First-principles data

Within HSE06+D3, GeS2 [P42/nmc, #137] is found to have a magnetic moment per atom of 0.00 Bohr magnetons per atom. Y4InTe3 [Cmmm, #65] was studied in r²SCAN, where its magnetic moment per atom equals 0.00 Bohr magnetons per atom. Within r²SCAN, Zr16PdAs15 [Im-3m] is found to have a magnetic moment per atom of 0.00 Bohr magnetons per atom. Within GGA-PBEsol, GaSn2Bi [I-42d, #122] is found to have a magnetic moment per atom of 0.00 Bohr magnetons per atom.